Simulation summary

1. W3MoGe3Si5 [Cm], -1.6% uniaxial strain along [001]: CHGNet 0.3.0 (machine-learned potential) E_strain 0.931 meV/atom, uniaxial stress σ (positive in tension) -0.969 GPa
2. Si2CGe [R3m, No. 160], +4.5% biaxial strain in (0001), no Poisson relaxation: PET-OMat-S (machine-learned potential) E_strain 43.04 meV/atom, average in-plane stress (tensile positive) 8.708 GPa
3. ScInN2 [R-3m, No. 166], -1% equibiaxial strain in (0001): DFT-PBE E_strain 3.255 meV/atom, average in-plane stress (tensile positive) -4.303 GPa
4. Mo4AlC3 [P63/mmc, No. 194], uniaxial strain ∥ [11-20]: +1.5%: PET-OMAD-S (machine-learned potential) E_strain 1.799 meV/atom, uniaxial stress σ (positive in tension) 3.354 GPa
5. In2SeS [R3m, No. 160], +0.75% equibiaxial strain in (0001): PBE+D3(BJ) E_strain 0.715 meV/atom, average in-plane stress (tensile positive) 0.576 GPa
6. CdI2-type hafnium(IV) selenide, -0.8% equibiaxial strain in (0001): PET-OMAD-S+D3(BJ) (machine-learned potential) E_strain 1.118 meV/atom, average in-plane stress (tensile positive) -1.009 GPa
7. NiAs-type molybdenum mononitride, under +2.25% shear between [1-100] and [11-20]: MACE-MPA-0 (machine-learned potential) E_strain 3.033 meV/atom, shearing stress 4.341 GPa
8. tetragonal lead titanium oxide, [110] axis strained by +3%, remaining dimensions unchanged: MACE-MPA-0 (machine-learned potential) E_strain 8.068 meV/atom, uniaxial stress σ (positive in tension) 5.879 GPa
9. α-quartz silicon dioxide [P3221, No. 154], -1% equibiaxial strain in (0001): DFT-PBEsol E_strain 0.990 meV/atom, average in-plane stress (tensile positive) -0.835 GPa
10. ScNaF4 [R-3m], +0.8% uniaxial strain along [0001]: DFT-PBE E_strain 0.039 meV/atom, uniaxial stress σ (positive in tension) 0.547 GPa
11. Ni4AgAuSn2 [P4/mmm, No. 123], +0.75% equibiaxial strain in (001): MACE-MPA-0 (machine-learned potential) E_strain 0.242 meV/atom, average in-plane stress (tensile positive) 0.360 GPa
12. CoFe [Amm2, No. 38], [001] axis strained by -1.5%, remaining dimensions unchanged: DFT-PBE (remark: doubtful) E_strain 3.032 meV/atom